Calculated properties

| compound | space group | system | method | result | experimental value |
|---|---|---|---|---|---|
| monoclinic Ge2 In4 Mg1 N8 Zn1 | Pm, no. 6 | - | r2SCANh | high-frequency dielectric constant 5.77; lowest zone-centre optical mode frequency 93 cm-1; highest Γ-point phonon frequency including LO–TO splitting 760 cm-1 | - |
| cubic magnesium gallium oxide (Mg3GaO) | Pm-3m, no. 221 | - | PBEsol | ΔHf -1.00 eV per atom | - |
| monoclinic N1 O5 Ta2 Y1 | Pc, no. 7 | - | HSE06, on the structure from HSEsol | HSE06 electronic dielectric constant 4.95 | - |
| tetragonal cobalt tantalum oxide (CoTaO4) | P-421m, no. 113 | (101)-oriented surface, spin polarisation off | r²SCAN | E_surf 1.61 J m-2 | - |
| monoclinic In2 Mg1 Se2 Te2 | C2, no. 5 | - | r2SCAN+rVV10 | theoretical energy band gap 1.54 eV | - |
| orthorhombic B1 Lu1 O3 | Cmcm, no. 63 | - | HSE06 | theoretical direct band gap 7.34 eV | - |
| cubic W-Be compound WBe2 (110) | Fd-3m, no. 227 | - | r²SCAN | E_surf 3.69 J m-2 | - |
| Ga3O4 | C2/m | compare: mixture | RPBE | RPBE equilibrium volume 13.88 A^3/atom; RPBE formation energy -1.605 eV per atom | - |
| cubic barium carbide (Ba2C3) | I-43d, no. 220 | - | r2SCAN, from the optical spectrum | Drude plasma energy ħω_p 1.17 eV | - |
| monoclinic As1 Ru1 Se1 | P21/c, no. 14 | - | r2SCAN+rVV10 | theoretical density 8.07 g/cc; E_hull (compound itself excluded from the hull) 58 meV/atom; cohesive energy (E_coh) 4.65 eV per atom | density = 8.11 g/cm³ (arsenopyrite type, 298 K, X-ray density) |
| Ni4Nb2O9 | Pbcn | - | r2SCAN+U | theoretical density 5.90 g/cc; E_hull (compound itself excluded from the hull) 12 meV/atom | - |
| Ruddlesden-Popper SrLa2Al2O7 | - | - | r²SCAN | theoretical density 6.09 g/cc; E_hull (compound itself excluded from the hull) 8 meV/atom; cohesive energy (E_coh) 6.57 eV per atom | - |
| orthorhombic Ba1 O24 Sn3 Sr4 Ti8 | Pmm2, no. 25 | - | r²SCAN | magnetic moment 0.00 μB/atom | - |
| tetragonal cesium copper oxide (CsCuO) | I41/acd, no. 142 | - | r2SCAN+U | ΔHf -1.09 eV per atom | - |
| cubic O6 Se2 Ti1 | Pa-3, no. 205 | - | r2SCAN+rVV10 | theoretical density 3.87 g/cc; E_hull (compound itself excluded from the hull) -45 meV/atom; cohesive energy (E_coh) 4.72 eV per atom | - |
| monoclinic zinc gold indium telluride (Zn2AuInTe4) | Pc, no. 7 | - | r2SCAN+rVV10 | volume 30.3 A^3/atom | - |